DFT results

We ran r2SCAN+SOC on ZnAu in R-3m (1 + 1 superlattice) and found that its density of states within about 0.4 eV of the Fermi level is 0.286 states/eV per atom.
We ran PBEsol on Rh4Au in I4/m and found that its density of states within about 0.4 eV of the Fermi level is 1.468 states/eV per atom and its highest zone-centre vibration of the computed cell is 230.5 cm⁻¹.
We ran PBEsol on trigonal AlIn₅As₆ in #162 and found that its density of states within about 0.4 eV of the Fermi level is 0.417 states/eV per atom, its highest zone-centre vibration of the computed cell is 212.7 cm⁻¹ and its energy of mixing from AlAs and InAs in the P63/mmc structure is 20.67 meV/atom.
We ran LDA on Ca3Pd6SnPb2 in Immm and found that its density of states within about 0.4 eV of the Fermi level is 0.471 states/eV per atom.
We ran WC on CsCl-type iron monosilicide (remark: doubtful: the average over energy may be far from the value at the Fermi level itself, and can even change the other way) and found that its density of states within about 0.4 eV of the Fermi level is 0.491 states/eV per atom.
When SrScIn in P4/nmm is calculated with PBEsol, the density of states within about 0.4 eV of the Fermi level is 0.812 states/eV per atom.
We ran vdW-DF-cx on orthorhombic CaNiAgSi₂ in #22 and found that its density of states within about 0.4 eV of the Fermi level is 0.525 states/eV per atom.
We ran PBEsol on orthorhombic CrPd₂Zn in #69 and found that its density of states within about 0.4 eV of the Fermi level is 0.671 states/eV per atom, its shear modulus (Hill average) is 66.45 GPa, its Young's modulus (Hill average) is 175.2 GPa, its highest zone-centre vibration of the computed cell is 248.4 cm⁻¹, its largest spin moment on one atom is 3.130 μB and its Poisson's ratio (Hill average) is 0.318.
We ran optB88-vdW on Pt4AgTi3Cu2 in Pmmm and found that its density of states within about 0.4 eV of the Fermi level is 0.673 states/eV per atom.
We ran PBEsol on TiPt3S6Te2 in P3m1 and found that its density of states within about 0.4 eV of the Fermi level is 0.687 states/eV per atom and its largest spin moment on one atom is 0.000 μB.
When trigonal barium silicide is calculated with LAK, the density of states within about 0.4 eV of the Fermi level is 0.250 states/eV per atom.
We ran PBEsol on tetragonal ordered Zr₂As₀.₂₅P₀.₇₅ in #107 and found that its density of states within about 0.4 eV of the Fermi level is 0.587 states/eV per atom, its shear modulus (Hill average) is 64.76 GPa, its Young's modulus (Hill average) is 168.8 GPa, its highest zone-centre vibration of the computed cell is 329.0 cm⁻¹, its energy of mixing from Zr2As and Zr2P in the P4/nmm structure is 3.930 meV/atom and its Poisson's ratio (Hill average) is 0.303.
When Zr3Co4Ge4 in Immm is calculated with LDA, the density of states within about 0.4 eV of the Fermi level is 0.758 states/eV per atom.
We ran HSE06 on D019 MoIr₃ and found that its density of states within about 0.4 eV of the Fermi level is 0.466 states/eV per atom.
We ran HISS on Co2InGe2 in C2/m and found that its density of states within about 0.4 eV of the Fermi level is 0.238 states/eV per atom.
We ran vdW-DF3-opt1 on cubic La₆SnSiC₂ in #225 and found that its density of states within about 0.4 eV of the Fermi level is 0.557 states/eV per atom.